Calculations on Cd3HgTe2S2 (Cm) with LAK (remark: doubtful: it includes the strain energy of another functional's geometry) yield an energy relative to the composition-weighted average of Cd3HgTe4 and Cd3HgS4 in their Cm forms of 58.12 meV/atom.